First-principles data

## nitrogen atom adsorbed on the Si termination of NiSi2(111), N adlayer at 5.9 at./nm² (3 at./cell), energetically preferred site of the most weakly held atom, rest of the layer still on the surface
rev-vdW-DF2 results
remark: the layer reconstructs the surface, and other reconstructions may be lower
largest displacement of a host atom (in the cell, from all its N atoms together): 1.24 Å
strain energy of the host lattice (in the cell, from all its N atoms together): 2.49 eV

## a shorted capacitor of tetragonal (P4mm) PbTiO3 (001) between Co-ended CoAl(001) electrodes, 16 cation planes thick, ending in TiO2 below and PbO above, CsCl-type CoAl strained to fit the film, abrupt single-domain model, polarized away from the top interface
r²SCAN+rVV10 results
remark: the same calculation in HSE06 missed its lab check; sensitive to spin; carriers spilled into the film in r2SCAN+rVV10, so barriers and fields reflect a pinned band edge, not the interface
electron barrier (interface that the polarization points away from): 0.58 eV
electron barrier (interface that the polarization points toward): -0.35 eV
hole barrier (interface that the polarization points away from): 1.42 eV
hole barrier (interface that the polarization points toward): 2.35 eV

## Ru (No. 194), pair of substitutional Al and P atoms on the Ru sublattice, cell with 96 lattice sites, actual separation 3.81 Å, nominal site separation 3.79 Å, 4 mutual host neighbours
DFT (r2SCAN) results
remark: this method missed its lab check on indium's pairs in Cu and Ag; the interaction reaches far, so further shells and periodic images may matter
binding energy (positive if they attract): -0.001 eV

## amorphous In-Ga-Zn oxide (In:Ga:Zn = 1:1:2), O atom (bonded to 2 Ga and 1 Zn; 2.83 Å from the defect) at interstitial H (charge -1; as H on metal; nearest metals Zn at 1.6 Å, Zn at 1.9 Å, Ga at 2.5 Å, Zn at 2.6 Å and Ga at 3.0 Å)
HSE06 on r²SCAN geometries results
remark: such values missed their lab check; a learned potential made the glass; usually not the lowest form at this charge
quadrupole coupling C_Q of ¹⁷O: 4.22 MHz

## α-Ga2O3 (No. 167), tungsten-for-gallium substitution (W_{Ga}), charge state +3, free-carrier scattering neglected, defect concentration 1 × 10²⁰ cm⁻³
PBEsol (partly with r²SCAN force constants) + T-matrix and Boltzmann transport results
remark: the same calculation in r2SCAN missed its lab check on dopants that give free carriers
mean phonon-defect scattering rate from the mass change alone (1.5 THz): 1.1 ns⁻¹
mean phonon-defect scattering rate from the mass change alone (2 THz): 5.8 ns⁻¹
mean phonon-defect scattering rate from the mass change alone (3 THz): 110 ns⁻¹
mean phonon-defect scattering rate from the mass change alone (4 THz): 51 ns⁻¹
mean phonon-defect scattering rate from the mass change alone (6 THz): 43 ns⁻¹
mean phonon-defect scattering rate from the mass change alone (8 THz): 35 ns⁻¹

## the reaction Si2Cl6* → 2 SiCl3* on Ni-terminated δ-Ni2Si(100) (axes b < a < c) precovered with 13.4 Si per nm², 1.05 nm² cell
r²SCAN+rVV10//rev-vdW-DF2 results
remark: the same calculation in rev-vdW-DF2 missed its lab check on clean surfaces' barriers; a lower path, on which other bonds change too, may exist; only an estimate, as no saddle converged; it binds differently on the clean surface; the clean surface's value is doubtful
energy of the transition state less that on the clean surface, both relative to the gas: 1.24 eV

## orthorhombic (Pca2_1) HfO2(001) ferroelectric capacitor with W(110) electrodes at zero bias, 8 cation planes thick, bcc W strained to fit the film, abrupt single-domain model, polarization counted from cubic fluorite, with 1 O removed for each outermost cation at its top interface, polarized toward the top interface
RPBE on r²SCAN+rVV10 geometries results
remark: not checked against measurements
out-of-plane electric field in the film (negative if it opposes the polarization): -4.9 MV/cm

## HF-dosed β-Si3N4(0001) with 6.0 nm⁻² NH2 and 6.0 nm⁻² NH, at HF coverage 5.3 nm⁻², A = 1.50 nm² per surface cell
HSE06//r²SCAN+rVV10 results
shift of the vacuum level from the unmodified surface (against the potential deep in the slab): 0.50 eV

## diamond(100)-(2×1), with one H on each dimer atom, after replacing 1.0 H per nm² by Br, reaction H(surface) + HBr(g) → Br(surface) + H2(g), A = 1.01 nm² per surface cell
HSE06//r²SCAN+rVV10 results
remark: r2SCAN+rVV10 missed its lab check on metals
mean reaction energy (from zero up to this coverage): 0.85 eV

## AlCl3I adsorbate on Al/Cu-terminated η2-CuAl(001) slab (axes b < c < a)
r²SCAN+rVV10//rev-vdW-DF2 results
remark: the same calculation in rev-vdW-DF2 missed its lab check; some starts fell apart, so it may be short-lived
formation energy (against Al(s), HCl(g), HI(g) and H2(g)): -7.07 eV

## the reaction Al(C2H5)I* → AlI* + C2H5* on Al/Cu-terminated θ-CuAl2(101)
optB88-vdW//rev-vdW-DF2 results
remark: this method puts whole depositions too far uphill
reaction energy (each species adsorbed separately): 0.21 eV

## CH3C(C)CH2 on Al/Ru-terminated RuAl(110)
rev-vdW-DF2 results
net Bader charge on the adsorbate: -0.74 e
work function change on adsorption (one adsorbate per 1.01 nm²): -0.52 eV
highest harmonic wavenumber of the adsorbate: 3073 cm-1

## a Ge dangling bond (backed by three Ge) with Sb in place of the Ge near the interface of GeO2 on Ge(001), 1.4 Å into the Ge from interface 2
hybrid DFT (HSE06) results
remark: one site in one model; one charge is only metastable; an unsure charge correction; this method missed its lab check
transition level above valence band of Ge (0/-2): 0.82 eV

## hydroxylated α-cristobalite SiO2(101) (single silanols, 4.9 OH/nm²), band of the Hf-O stretch of OH bonded to Hf (mixed with the Hf-O stretch of O bonded to Hf and Ti; Hf-O stretch of OH bonded to Hf and Ti; one mode per cell) at the reacting site after the step Hf-O-H* + TiCl4 → Hf-O-TiCl3* + HCl (earlier: HfCl4 binds at O-H and loses Cl as HCl, then H2O replaces the grafted group's Cl with OH, releasing HCl (three times)), A_cell = 1.6 nm²
DFT (PBEsol) results
remark: such values missed their lab check in r2SCAN+rVV10; the product may have lower forms; less sure, as it couples to atoms that were held
harmonic wavenumber: 627 cm-1

## Al3Ti (No. 139), interstitial carbon atom paired with a vacant aluminum site (C_{i}–Va_{Al}), empty 2b Al site, TiAl3-type (D0_22) structure
LAK + defect scattering theory results
remark: not checked against measurements; another form has nearly the same energy
residual resistivity in the dilute limit (averaged over directions): 13.3 μΩ cm per at.%

## tetragonal GeO2, ruthenium-for-germanium substitution (Ru_{Ge}), charge +1, spin 3/2, about D2h symmetry, nucleus: O with 3 Ge at 1.87 to 1.92 Å, 4.41 Å from the atom with the most spin, mean of 8 alike
hybrid DFT (HSE06) results
isotropic ¹⁷O hyperfine coupling a: -0.29 MHz
axial ¹⁷O hyperfine coupling b (A∥ = a + 2b): -0.28 MHz
quadrupole coupling eQVzz/h of ¹⁷O: 7.97 MHz
field-gradient asymmetry η: 0.06
net spin on the atom (in its Voronoi cell): 0.003 electrons
net p spin on the atom (in its PAW sphere): 0.003 electrons